When the (001) surface of Pd13Sn2 (P-1) (15.4 Å film) is calculated with DFT-HSE06, the computed band gap is 0.00 eV.